Simulation summary

DFT-HSE06 run on monoclinic HfO2, defect pair of the O vacancy and an interstitial H atom (V_O–H_i) finished: spin magnetic moment in the +3 charge state = 0 Bohr magnetons, spin magnetic moment in the -1 charge state = 0 Bohr magnetons, spin magnetic moment in the -2 charge state = 1 Bohr magnetons
DFT-HSE06 run on alpha-Al2O3 in R-3c, rhombohedral, defect pair of O-site N and an interstitial Cu atom (N_O–Cu_i) (remark: the host may rearrange around N_O–Cu_i(-2)) finished: spin magnetic moment in the -2 charge state = 0 Bohr magnetons
DFT-HSE06 run on wurtzite GaN in P63mc, hexagonal, defect pair of N-site F and the Ga vacancy (F_N–V_Ga) finished: spin magnetic moment in the 0 charge state = 1 Bohr magnetons, spin magnetic moment in the -1 charge state = 0 Bohr magnetons
DFT-HSE06 run on monoclinic ZrO2 in P21/c, N on O's site next to Nb on Zr's site (remark: N_O–Nb_Zr(+6) may not be converged) finished: spin magnetic moment in the +6 charge state = 0 Bohr magnetons
DFT-HSE06 run on diamond cubic Si, defect pair of an Al substitutional and a Te substitutional (Al_Si–Te_Si) finished: spin magnetic moment in the +1 charge state = 0 Bohr magnetons, spin magnetic moment in the 0 charge state = 1 Bohr magnetons
DFT-HSE06 run on HfZrO4 in Pc, Al on Hf's site next to C on O's site, an ordered alloy (remark: the host may rearrange around Al_Hf–C_O(+5); Al_Hf–C_O(+5) may not be converged) finished: spin magnetic moment in the +5 charge state = 0 Bohr magnetons
DFT-HSE06 run on β-Ga2O3 in C2/m, Be on Ga's site next to a vacancy of Ga (remark: Be_Ga–v_Ga(0) can rearrange into a lower defect; Be_Ga–v_Ga can rearrange into a lower defect) finished: spin magnetic moment in the 0 charge state = 0 Bohr magnetons